crystal	system	functional	remark	core-level In 3d binding-energy shift (relative to its element's mean in the defect-free film) [eV]
InGaZnO4 (amorphous, low density, 5.53 g/cm³)	In atom (with a share of the trapped electrons; neighbours O at 2.07, 2.17, 2.25 and 2.40 Å; nearest metal In at 2.92 Å; 3.01 Å from the defect) at interstitial H (charge -1; as a hydroxyl; nearest metals In at 2.5 Å, In at 2.7 Å, Zn at 2.7 Å, In at 2.7 Å and In at 2.9 Å)	LAK ΔSCF on r²SCAN geometries	not checked against measurements; a learned potential made the glass; metals trap two of the electrons, and in HSE06 such forms are almost never as stable as charge +1; includes a lasting rearrangement of the glass; without the cell's charged background, about 0.2 eV higher per unit of positive charge	-0.17